Computed values

Compound & Space group & Case & Functional & Remark & Average nearest-neighbor outward relaxation at the defect site [angstrom] & Largest atomic shift in the host crystal [angstrom] \\
\hline
CdZn$_3$O$_4$ & R$\bar{3}$m, #166 & neutral zinc-site vacancy (V$_\text{Zn}$) (site 1 of 2), simulation box of 32 atoms & r2SCAN & - & 0.136 & 0.136 \\
La$_2$Zn$_2$Al$_3$ & P2$_1$/m, #11 & neutral zinc-site vacancy (V$_\text{Zn}$), simulation box of 28 atoms & r2SCAN & - & -0.231 & 1.332 \\
Sc$_4$GeAsTe$_2$ & P2/m, #10 & neutral germanium-site vacancy (V$_\text{Ge}$), simulation box of 32 atoms & r2SCAN & - & 0.096 & 0.111 \\
MgCdZnO$_3$ & P2/m, #10 & neutral zinc-site vacancy (V$_\text{Zn}$) (site 1 of 2), simulation box of 24 atoms & r2SCAN & - & 0.154 & 0.181 \\
inverse Heusler Mn$_2$CoGe & - & neutral manganese on the germanium site (Mn$_\text{Ge}$), simulation box of 32 atoms & PBEsol & doubtful & -0.049 & 0.101 \\
InAlPAs & Pmm2, #25 & neutral aluminum-site vacancy (V$_\text{Al}$) (next to 4 As), simulation box of 32 atoms & r2SCAN & - & -0.055 & 0.188 \\
PtNi6AgAl8 & Cmmm & neutral Ag-on-Ni antisite (site 3 of 3), 32-atom cell & r2SCAN & - & 0.105 & 0.266 \\
Mg2RhAu & Fm-3m & neutral Rh-on-Mg antisite, 32-atom cell & r2SCAN & - & 0.007 & 0.049 \\
Sr4P2ClBr & P2/m & neutral P vacancy (site 1 of 2), 32-atom cell & r2SCAN & - & 0.075 & 0.075 \\
InGa$_3$P$_4$ & P$\bar{4}$m2, #115 & neutral phosphorus on the indium site (P$_\text{In}$), simulation box of 32 atoms & HSE06 & - & -0.078 & 0.080 \\
Sc$_2$Au$_2$Zn$_3$ & C2/m, #12 & neutral scandium-site vacancy (V$_\text{Sc}$), simulation box of 28 atoms & r2SCAN & - & -0.024 & 0.172 \\
Li$_2$InAlSe$_4$ & I$\bar{4}$2m, #121 & neutral indium on the aluminum site (In$_\text{Al}$), simulation box of 40 atoms & r2SCAN & - & 0.189 & 0.189 \\
VCoGe & F-43m & neutral Ge-on-V antisite, 24-atom cell & r2SCAN & - & 0.027 & 0.027 \\
VWMoRu & F-43m & neutral Mo-on-W antisite, 32-atom cell & r2SCAN & - & 0.020 & 0.048 \\
Ti4TaC4 & I4/m & neutral Ta vacancy, 36-atom cell & r2SCAN & - & 0.091 & 0.093 \\
Y$_4$PtAl$_3$ & Pmm2, #25 & neutral aluminum on the platinum site (Al$_\text{Pt}$), simulation box of 32 atoms & r2SCAN & - & 0.090 & 0.141 \\